First-principles data

We ran HSE06 hybrid DFT on C18H32N4O4 (P-1) and found that its calculated direct band gap is 6.07 eV and its calculated band gap including spin-orbit coupling is 5.98 eV.
We ran r2SCAN meta-GGA on ScRu2 (P63/mmc) and found that its volume per atom is 16.1 Å^3/atom.